{"formula": "SnC", "sg": "P3m1", "case": "(11-20) surface, 5.3 Å film", "xc": "DFT-LDA", "density of states within about 0.2 eV of the Fermi level [states/eV per atom]": 0.423}
{"formula": "CSi3 (11-20) surface", "sg": "R3m", "case": "6.6 Å film", "xc": "DFT (PBE)", "density of states within about 0.2 eV of the Fermi level [states/eV per atom]": 0.322}
{"formula": "WGeSi", "case": "slab cut parallel to the (010) plane, about 8 Å thick ({001} on the underlying tetragonal axes), with Pt for the outermost Ge", "xc": "LDA (VWN)", "density of states within about 0.2 eV of the Fermi level [states/eV per atom]": 0.686}
{"formula": "LaCu2Si2 (1 0 0) surface", "sg": "I4/mmm", "case": "6.2 Å film", "xc": "DFT (PBEsol)", "density of states within about 0.2 eV of the Fermi level [states/eV per atom]": 0.542}
{"formula": "iridium oxide (IrO2)", "case": "slab cut parallel to the (100) plane, about 11 Å thick, with Se for the outermost O", "xc": "r²SCAN+SOC", "density of states within about 0.2 eV of the Fermi level [states/eV per atom]": 0.611}
{"formula": "AuSn2 (0 0 1) surface", "sg": "I4/mmm", "case": "19.4 Å film", "xc": "DFT (PBEsol)", "density of states within about 0.2 eV of the Fermi level [states/eV per atom]": 0.385}
{"formula": "B2 CoFe", "sg": "Pm-3m", "case": "(110) surface, 12.1 Å film", "xc": "WC", "density of states within about 0.2 eV of the Fermi level [states/eV per atom]": 0.631, "spin polarisation near the Fermi level [%]": -47.73, "largest spin moment on one atom [μB]": 2.905}
{"formula": "TaW2 (0 0 1) surface", "sg": "Fmmm", "case": "13.5 Å film", "xc": "DFT (PBE)", "density of states within about 0.2 eV of the Fermi level [states/eV per atom]": 0.625}